First-principles data

At the DFT (r2SCAN) level, TiH [C2/m] shows a ρ_calc of 4.09 g/cm3, a cohesive energy (E_coh) of 3.88 eV per atom and a DOS at EF of 0.563 per eV per atom.
According to DFT-PBE, NaVMoCl6 [P312] has a ρ_calc of 2.64 g/cm3, an E_hull (compound itself excluded from the hull) of 79 meV atom⁻¹ and a cohesive energy (E_coh) of 3.62 eV per atom.
At the r2SCAN+rVV10 level, trigonal Zr2SnSe6 [#162] shows a ρ_calc of 5.46 g/cm3, an E_hull (compound itself excluded from the hull) of 60 meV atom⁻¹ and a cohesive energy (E_coh) of 4.65 eV per atom.
According to DFT (r2SCAN), tetragonal LaFeN2 [#122] has a ρ_calc of 6.46 g/cm3, an E_hull (compound itself excluded from the hull) of 244 meV atom⁻¹ and a cohesive energy (E_coh) of 5.31 eV per atom.
According to DFT-PBE, orthorhombic Nb4Ir3B2 [#65] (non-spin-polarized) has a ρ_calc of 12.88 g/cm3, a cohesive energy (E_coh) of 7.54 eV per atom and a DOS at EF of 0.69 per eV per atom.
According to r2SCAN+rVV10, cubic Sr2CuFeO6 [#225] has a ρ_calc of 5.89 g/cm3, a cohesive energy (E_coh) of 4.99 eV per atom and a DOS at EF of 0.381 per eV per atom.
At the DFT-PBE level, rhombohedral TaCrFe4Ge2 [#166] shows a ρ_calc of 10.16 g/cm3, an E_hull (compound itself excluded from the hull) of 51 meV atom⁻¹, a cohesive energy (E_coh) of 5.04 eV per atom and a DOS at EF of 0.64 per eV per atom.
At the DFT (r2SCAN) level, tetragonal FeClF2 [#136] shows a ρ_calc of 3.56 g/cm3, an E_hull (compound itself excluded from the hull) of 36 meV atom⁻¹ and a cohesive energy (E_coh) of 4.01 eV per atom.
According to DFT (r2SCAN), hexagonal Rb2ThF6 [#189] has a ρ_calc of 5.50 g/cm3, an E_hull (compound itself excluded from the hull) of -25 meV atom⁻¹ and a cohesive energy (E_coh) of 5.29 eV per atom.
At the r2SCAN+rVV10 level, monoclinic rubidium indium selenide (RbInSe2) [#15] shows a ρ_calc of 4.49 g/cm3, an E_hull (compound itself excluded from the hull) of -60 meV atom⁻¹ and a cohesive energy (E_coh) of 3.34 eV per atom.
According to r2SCAN+rVV10, monoclinic La2OCl4 [#11] (non-spin-polarized) has a ρ_calc of 4.66 g/cm3 and a cohesive energy (E_coh) of 5.48 eV per atom.
At the DFT (r2SCAN) level, BaCu3S3 [Pm-3n] shows a ρ_calc of 5.21 g/cm3, an E_hull (compound itself excluded from the hull) of -23 meV atom⁻¹, a cohesive energy (E_coh) of 4.14 eV per atom and a DOS at EF of 0.29 per eV per atom.